Computed values

formula; space group; system; method; min. Zn-O distance at max. stress (neighbors defined at zero strain) [angstrom]; d_max(Zn–O) at peak stress over pairs that are neighbors at zero strain [angstrom]
ZnO; P63mc; wurtzite structure, under a constant hydrostatic pressure of 8 GPa, in tension along [0001], other stresses relaxed, stress and strain counted from the hydrostatic state; r²SCAN; 1.98; 2.19